DFT results

Within DFT-r2SCAN, Si-terminated fluorite CoSi2(111) roughened by 0.75 monolayer of its own atoms on random lattice sites (mean of 2 samples, cut with its top layer 0.77 Å above the next (Co) layer, 147 Å² surface cell) (remark: not checked against measurements) is found to have a fraction of reflected electrons that keep their in-plane wavevector of 0.36 and a fraction of electrons reflected into another band of 0.57. A hydrogen–niobium defect pair (H_i–Nb_Zr) in m-O2Zr (charge -1, C1 symmetry, atom: the defect's H, with 1 Nb, 3 O and 1 Zr as neighbours) was studied in DFT-r2SCAN, where its on-site force constant (stiffest axis, with all other atoms held) equals 11.0 eV/Å², its on-site force constant (middle axis, with all other atoms held) equals 5.32 eV/Å², its on-site force constant (softest axis, with all other atoms held) equals 3.03 eV/Å² and its harmonic zero-point energy with H less that with D equals 68 meV. Within harmonic transition-state theory on optB88-vdW//rev-vdW-DF2, the reaction Ta(N(CH3)2)2* + H* → Ta(N(CH3)2)* + HN(CH3)2* on Si-terminated TaSi2(10-12) (remark: the same calculation in rev-vdW-DF2 missed its lab check on barriers) is found to have a log10 of the forward rate constant in s⁻¹ (200 °C, per site at unit coverages) of 1.1, a log10 of the forward rate constant in s⁻¹ (300 °C, per site at unit coverages) of 3.4, a log10 of the forward rate constant in s⁻¹ (400 °C, per site at unit coverages) of 5.0 and a log10 of the backward rate constant in s⁻¹ (300 °C, per site at unit coverages) of 7.2. Within optB88-vdW//rev-vdW-DF2, the reaction CN* → C* + N* on Al/Ni-terminated NiAl(110) (remark: not checked against measurements) is found to have a reaction energy (each species adsorbed separately) of 0.14 eV. Within HISS, chlorine substituting for oxygen in amorphous indium gallium zinc oxide (In:Ga:Zn = 1:3:6) (at an O site originally bonded to Ga at 1.84 Å, Zn at 1.99 Å, Zn at 2.01 Å, Zn at 2.07 Å) (remark: a learned potential made the glass; not checked against measurements; one site in one model) is found to have a reaction energy of filling the O vacancy (negative if favourable) (from ½Cl2, charge 0 when empty and +1 when filled, Fermi level at the conduction band minimum) of -2.05 eV and a reaction energy of filling the O vacancy (negative if favourable) (from ½Cl2, charge +2 when empty and +1 when filled, Fermi level at the conduction band minimum) of -2.75 eV. Within r²SCAN+rVV10, an F atom (in F2N; bonded to N; one of 2 alike) of reacted NF3 (split into F2N (on Si) and F (on Si)) on H-capped Si(111) with H bonded 1:1 to the top-layer Si atoms (coverage 0.87 per nm²) (remark: other products may be lower) is found to have a bond length F-N of 1.42 Å and a height above the adsorbate-free surface's top heavy atom of 2.7 Å. Within rev-vdW-DF2, a single Cu adatom on hydroxylated monoclinic HfO2(-111), with 2.3 terminal OH and 2.3 bridging OH per nm² (unreacted with the surface) (remark: the same calculation in r2SCAN+rVV10 missed its lab check) is found to have a binding energy against the free atom (positive if bound) of 1.07 eV. a free-standing (101) film of 8 cation layers cut from polar orthorhombic (Pca21) Hf0.5Zr0.5O2 (polar axis c, Hf and Zr in alternate planes, with 2 × (OH⁻ added on the positive face and H⁺ added on the negative face) per 37 Å² cell) was studied in r²SCAN on r²SCAN+rVV10 geometries (remark: not checked against measurements), where its energy of the crystal that it was cut from relative to the bulk monoclinic (P21/c) phase equals 54.6 meV per cation. Within ωB97M-V/SMD//B3LYP-D4, the third transition state in the aqueous cleavage of the Si-O bond of Si(OH)2-O in the ring Si(OH)2O(Si(OH)2O) (a cluster model of strained SiO2) by water (3 further explicit waters, in pure water, associative path; at this point: Si-O breaks and H transfer) is found to have a Si-O Wiberg bond order (bond to the leaving group) of 0.35, an intrinsic atomic orbital charge on the central Si of 1.89 e and an intrinsic atomic orbital charge on the leaving O of -0.98 e. the F–Pt pair (neutral atoms, isolated) (lowest electronic state found, classical scattering by the repulsive part of the potential, by centre-of-mass energy) was studied in scalar-relativistic r²SCAN (remark: not checked against measurements), where its momentum-transfer cross section (at 100 eV) equals 3.10 Å², its momentum-transfer cross section (at 300 eV) equals 1.92 Å², its momentum-transfer cross section (at 1000 eV) equals 1.02 Å² and its momentum-transfer cross section (at 3000 eV) equals 0.503 Å². substitutional As on one Si site 4.4 Å below the Si-terminated (112) surface of tetragonal WSi2 was studied in rev-vdW-DF2, where its height of As above the clean surface's top atoms equals -4.39 Å, its displacement of As from the lattice site equals 0.02 Å, its distance from As to the nearest W equals 2.58 Å, its distance from As to the nearest Si equals 2.68 Å, its Bader charge of As equals -0.44 e and its largest displacement of a host atom equals 0.15 Å. the gas-phase reaction HfCl3(NHEt) → HfCl3(NH2) + C2H4 was studied in ωB97M-V//PBE0-D3(BJ) (remark: not checked against measurements), where its activation enthalpy at 298 K (one step) equals 310.8 kJ/mol, its Gibbs energy of activation at 298 K and 1 bar (one step) equals 310 kJ/mol, its Gibbs energy of activation at 500 K and 1 bar (one step) equals 309 kJ/mol and its Gibbs energy of activation at 700 K and 1 bar (one step) equals 307 kJ/mol. Within transition-state theory on rev-vdW-DF2//r²SCAN+rVV10, tetrakis(dimethylamido)molybdenum adsorbed on a full inhibitor layer of bis(dimethylamino)dimethylsilane (bound by SiMe2(NMe2)2 + H* → SiC4H12N* + C2H7N; 1.8 per nm²) on a-Al2O3 slab with 7.2 surface OH per nm² (1.11 nm² cell, gas at 10 Pa) (remark: not checked against measurements; one patch of a glass that a learned potential made; the slab has a lower form; with estimated vibrations) is found to have a log10 of the equilibrium fractional coverage by the intact molecule, ignoring reactions (250 °C) of -10.2. polar orthorhombic (Pca21) Hf0.5Zr0.5O2 with In on 6.25% of the cation sites and Ta on 6.25% of the cation sites (stress-free, one quasi-random Hf14Zr14In2Ta2O64 cell) was studied in r²SCAN+rVV10, where its effective coordination number of In equals 6.5, its mean bond length of In equals 2.192 Å, its effective coordination number of Hf equals 6.7, its mean bond length of Hf equals 2.131 Å, its effective coordination number of Zr equals 6.7 and its mean bond length of Zr equals 2.145 Å. Within PBEsol on r²SCAN+rVV10 geometries, perovskite BaTiO3 with 2 Y for Ti and 1 O vacancy in 8 formula units (lowest arrangement found, stress-free, space group P1, pseudocubic axes a ≤ b ≤ c) (remark: this method missed its lab check) is found to have an optical permittivity along a of 5.10, an optical permittivity along b of 5.10 and an optical permittivity along c of 4.98. Within PBEsol ΔSCF on r²SCAN+rVV10 geometries, an O atom (in CHO2; bonded to C, and to Ta of the surface; one of 2 alike) of reacted HCOOH (split into CHO2 (on Ta) and H (on N)) on clean (100) facet of the cubic polymorph of TaN (distorted structure) (coverage 0.65 per nm²) (remark: not checked against measurements; the thin slab distorts; the surface is metastable, as it has a lower form; the slab is probably too thin, so it may be 0.4 eV off; other products may be lower) is found to have a core-level O 1s binding-energy shift (relative to O bonded to C in gaseous HCOOH, after adding the adsorbate-free surface's work function) of -2.88 eV. Ga on Si's site in α-quartz SiO2 [P3221] (net spin 2 μB at charge +1 and 1 μB at charge 0, in a metastable form at charge 0) was studied in HISS, where its mass-weighted displacement ΔQ between the charge states (+1/0) equals 2.43 amu^½ Å and its largest displacement of an atom between the charge states (+1/0) equals 0.19 Å. the self-trapped-hole peroxide state (q = +2) in amorphous Ga2O3 (on atoms within a few Å of an O site at the top of the valence band, originally bonded to Ga at 1.87 Å, Ga at 1.98 Å, Ga at 2.07 Å) was studied in DFT-HSE06 (remark: a learned potential made the glass; not checked against measurements, and a related check on crystals missed; a single hole may be bound too weakly; one site in one model), where its effective correlation energy U equals -0.43 eV. A Ga atom (bonded to 4 O at 1.81 to 1.90 Å) in amorphous In-Ga-Zn oxide (In:Ga:Zn = 2:2:1) (defect-free, quenched sample 2) was studied in HSE06 on r²SCAN geometries (remark: such values missed their lab check; a learned potential made the glass), where its quadrupole coupling C_Q of ⁷¹Ga equals 21.9 MHz. Within scalar-relativistic PBE0, an isolated pair of neutral Ba and La atoms (lowest electronic state found, relative to the separate atoms) (remark: not checked against measurements) is found to have an interaction energy (0.35 Å apart) of 11012.5 eV, an interaction energy (0.4 Å apart) of 7585.0 eV, an interaction energy (0.45 Å apart) of 5404.5 eV, an interaction energy (0.5 Å apart) of 3829.3 eV, an interaction energy (0.6 Å apart) of 2090.6 eV and an interaction energy (0.7 Å apart) of 1268.1 eV. the gas-phase dissociative electron attachment e⁻ + ZnCl(hfac) → Zn(hfac)⁻ + Cl (hfac: hexafluoroacetylacetonato) was studied in PBE0-D3(BJ)//ωB97X-D3(BJ) (remark: not checked against measurements), where its thermochemical threshold energy at 0 K equals 2.06 eV. Within HSE06 on r²SCAN geometries, an O atom (of a hydroxyl; neighbours In at 2.18 Å (which has 6 O), In at 2.18 Å (6 O), In at 2.27 Å (6 O); H at 0.980 Å; 0.98 Å from the defect) at interstitial H (charge -1; as a hydroxyl; nearest metals Zn at 2.3 Å, In at 2.5 Å, In at 2.6 Å, In at 2.6 Å and In at 2.8 Å) in amorphous mixed oxide of indium, gallium and zinc in the atomic proportions 4:1:1 (remark: such values missed their lab check; a learned potential made the glass; it may ionize in a larger cell; metals trap two of the electrons, and in HSE06 such forms are almost never as stable as charge +1) is found to have a quadrupole coupling C_Q of ¹⁷O of -6.19 MHz and a field-gradient asymmetry η of 0.39. the gas-phase ion-pair dissociation e⁻ + GaBr3 → GaBr2⁺ + Br⁻ + e⁻ was studied in CCSD(T)//ωB97X-D3(BJ) (remark: not checked against measurements), where its thermochemical threshold energy at 0 K equals 8.05 eV. The reaction Si-Si + HF → Si-F + H-Si of one molecule with one Si-Si bond in a-SiO_x with x = 1.5 (simulation cell: Si44O66) (at one 2.33 Å bond picked as typical, with the attacked Si bonded to 1 O and 3 Si, and the leaving Si to 3 O and 1 Si at angles of 105°, 110° and 115° to the bond) was studied in PBE0-D3(BJ) on r²SCAN+rVV10 geometries (remark: barely checked against measurements; the glass is a bond-switching model; other bonds change too; probably about 0.2 eV too low, to judge by coupled cluster on molecules), where its transition-state energy (relative to the free gas and the empty glass) equals 1.37 eV and its activation barrier (from the molecule's lowest state beside the bond) equals 1.23 eV. the Ni–Ge pair (neutral atoms, isolated) (lowest electronic state found, relative to the separate atoms) was studied in scalar-relativistic PBE0 (remark: not checked against measurements), where its interaction energy (0.25 Å apart) equals 9268.5 eV, its interaction energy (0.3 Å apart) equals 6055.5 eV, its interaction energy (0.35 Å apart) equals 4097.5 eV, its interaction energy (0.4 Å apart) equals 2757.9 eV, its interaction energy (0.45 Å apart) equals 1917.7 eV and its interaction energy (0.5 Å apart) equals 1379.9 eV. the sublimation 2 Pr(C2H12B2N)3(s) → Pr2B12C12H72N6(g) (C2H12B2N has SMILES [BH3-][N+]([BH3-])(C)C) (chain structure, space group P21/c, 4 formula units per primitive cell) was studied in r²SCAN-D4//rev-vdW-DF2 (remark: the same calculation in rev-vdW-DF2 missed its lab check on differences between like compounds), where its static sublimation energy (no vibrations) equals 162.0 kJ/mol and its sublimation enthalpy at 298 K (estimated as the static energy minus 2RT) equals 157.0 kJ/mol. Within r²SCAN+rVV10, lone Zn atom on a substrate-free pristine 1H-MoSe2 single layer (where it lands) (remark: this method missed its lab check) is found to have a distance from the sheet's mid-plane of 4.37 Å. A free-standing 0.2 nm thick (110) film of CoAl [Pm-3m] (1 atomic layer) was studied in r²SCAN on rescaled PBEsol geometries, where its largest atomic magnetic moment equals 1.77 μB, its lowest atomic magnetic moment (negative if opposed to the largest) equals -0.03 μB and its net sum of the atomic magnetic moments (per 2-atom cell) equals 1.74 μB. H diffusion along the (11-22)[1-100] symmetric tilt grain boundary in hcp Ru was studied in RPBE (remark: the same calculation in r2SCAN missed its lab check), where its activation energy including any defect formation (along [1-100]) equals 0.59 eV, its activation energy including any defect formation (along [11-2-3]) equals 0.44 eV, its activation energy in the easiest direction minus the bulk's equals -0.06 eV and its activation energy in the easiest direction minus the bulk's, plus the segregation energy equals -0.15 eV. Within ωB97M(2)//PBE0-D3(BJ), the gas-phase reaction Ga(vinyl)Cl2 → GaCl2 + vinyl (remark: not checked against measurements) is found to have a bond dissociation enthalpy at 298 K of 354.3 kJ/mol. Within B2GP-PLYP-D3(BJ)//ωB97X-D3(BJ), gaseous PbCl (name: lead monochloride) (remark: not checked against measurements) is found to have a vertical ionization energy of 7.46 eV, an adiabatic ionization energy of 7.39 eV, a vertical electron affinity of 1.03 eV, an adiabatic electron affinity of 1.19 eV and an anion vertical detachment energy of 1.26 eV. Within scalar-relativistic CCSD(T), an isolated pair of neutral As and Re atoms (lowest electronic state found, relative to the separate atoms) (remark: not checked against measurements; lacks spin-orbit coupling, which matters here) is found to have an interaction energy (1 Å apart) of 191.1 eV, an interaction energy (1.1 Å apart) of 121.5 eV, an interaction energy (1.2 Å apart) of 78.29 eV, an interaction energy (1.3 Å apart) of 50.40 eV, an interaction energy (1.4 Å apart) of 31.69 eV and an interaction energy (1.5 Å apart) of 18.76 eV.